Simulation summary

Sn incorporated in Si(001) at ε = −2% under I exposure with Δμ(I) = 0 eV | LDA | surface-clearing potential -1.14 eV | average surface stress -0.0607 N/m | chemical-potential margin to the nearest phase boundary 1.1 eV